1. Ta diffusion along the Σ7 (21-30)[0001] symmetric tilt grain boundary in hcp Ru: r2SCAN (remark: this method missed its lab check) Ta–V pair migration energy along [4-510] (Ru sites) 2.76 eV
2. ZrO2 in the polar orthorhombic Pca2_1 phase, (011) film at 0% biaxial strain, lowest unconstrained path found for polarization reversal in 32 formula units: LDA (remark: not checked against measurements) switching barrier Eb 41.7 meV per formula unit
3. wurtzite AlN [P63mc], Li on Al's site next to S on N's site, charge +1, spin 1, about Cs symmetry, nucleus: Li with 4 N at 1.87 to 2.34 Å, 1 S at 2.27 Å and 1 Al at 2.55 Å, part of the defect, 2.1 Å from the atom with the most spin: DD-PBE0 on HSE06 geometries ⁷Li isotropic hyperfine coupling constant 10.1 MHz, lithium-7 axial hyperfine parameter (A∥ − a_iso)/2 2.03 MHz, e²qQ/h for ⁷Li 0.31 MHz, ∫(ρ↑ − ρ↓) dV over the atom's Voronoi cell 0.063 electrons
4. amorphous In-Zn oxide (In:Zn = 1:5), Zn atom (bonded to 4 O; 2.61 Å from the defect) at an O vacancy holding two H (charge +2; as one H on metal and a hydroxyl; the missing O was bonded to 2 In and 2 Zn; nearest metals Zn at 1.8 Å, In at 2.4 Å, In at 2.4 Å, Zn at 2.8 Å and Zn at 3.6 Å): r2SCAN (remark: not checked against measurements; a learned potential made the glass; without the cell's charged background, about 0.2 eV higher per unit of positive charge; with the core hole its sign may differ) initial-state Zn 1s core-level binding energy shift relative to the Zn average in the defect-free film 0.22 eV, initial-state Zn 1s core-level binding energy shift relative to the same atom in the defect-free structure 0.23 eV
5. Ga3AlP4 [P-43m], Pd on Ga's site, an ordered alloy: r²SCAN with HSE06 band edges (remark: such peaks were too low in GaN) Eem (radiative e⁻ capture, initial charge 0) 1.01 eV
6. amorphous In-Ga-Zn-O (In:Ga:Zn = 1:3:2), Ga atom (bonded to 5 O; 2.30 Å from the defect) at an O vacancy holding two H (charge 0; as two H on metals; the missing O was bonded to 1 Ga and 3 Zn; nearest metals Zn at 1.7 Å, Zn at 2.0 Å, Ga at 2.3 Å, Zn at 2.9 Å and Ga at 3.2 Å): HSE06 on r²SCAN geometries (remark: such values missed their lab check; a learned potential made the glass) quadrupole interaction constant C_Q of the ⁷¹Ga nucleus 31.2 MHz
7. reaction NiCp(NO)* → Ni(NO)* + (Cp)* on Si-terminated NiSi2(111) precovered with 7.8 H per nm², 1.15 nm² cell: optB88-vdW//rev-vdW-DF2 (remark: the same calculation in rev-vdW-DF2 missed its lab check on clean surfaces' barriers; the layer rearranges into a higher form than its reference, and a lower one may exist; the path may rise further; only an estimate, as no saddle converged) Ea from the adsorbed reactant 1.34 eV, transition-state energy relative to the gas-phase reactant 0.74 eV
8. otherwise H-terminated Ge(110), reaction B(CH3)3(g) → B(CH3)2* + CH3* (dissociative adsorption) at two bonded surface atoms (bare Ge and bare Ge), 1.36 nm² cell: HSE06-D3(BJ)//r²SCAN+rVV10 with a ωB97M-V cluster correction (remark: r2SCAN+rVV10 missed its lab check on barriers) activation barrier from the adsorbed state 0.86 eV, apparent activation energy (TS relative to the separated reactants) 0.41 eV, Ea,rev 1.69 eV, energetic span of the reaction path (largest rise from any state to a later one) 0.86 eV
9. amorphous SiO2 with 4.1 Si-CH3 per nm², one impact of a neutral 25 eV H atom, incident along the normal, on a line that passes 0.98 Å from H 1.2 Å above the top and 1.54 Å from H 1.4 Å above the top, slab at 0 K, at the moment of the greatest force on the projectile: PBEsol on r²SCAN geometries (remark: not checked against measurements; one trajectory, not a mean; a learned potential made the glass) relative potential energy (reference: substrate at rest, projectile far from the surface) 10.37 eV
10. ScF3(100) at its sixfold site, reaction Sc* + 3 F* + 3 Ga(NMe2)3(g) → Sc vacancy + Sc(NMe2)3(g) + 3 GaF(NMe2)2(g) at a top Sc atom (originally bonded to 6 F), 1.62 nm² cell: RPBE//r²SCAN+rVV10 (remark: r2SCAN+rVV10 missed its lab check on which materials etch; includes a rearrangement of the surface; the vacancy's form may be peculiar to r2SCAN+rVV10) ΔE_overall per atom removed 5.74 eV
11. a Ga vacancy with added H near the interface of amorphous HfO2 on amorphous InGaZnO4, 1.0 Å into the amorphous InGaZnO4 from interface 1: r2SCAN (remark: one site in one model; one charge is only metastable; the glass itself may hold the carrier; includes a wider rearrangement of the stack; the same calculation in HSE06 missed its lab check) trap energy ET − EV for the 0/-1 transition, with respect to the a-InGaZnO4 valence band 2.01 eV
12. 4H-SiC [#186], C on the Si site adjacent to a Mg substitutional on Si (C_Si–Mg_Si), 4H polytype, charge +1, Cs symmetry, local vibrational mode: the 3rd highest of 4, mostly of atoms other than the defect's C, in a phonon gap: r2SCAN (remark: its lab check passed, but had no case like this; the ground state's spin is unsure) change in harmonic wavenumber when the defect's carbon-12 atom is replaced by carbon-13 -0.7 cm-1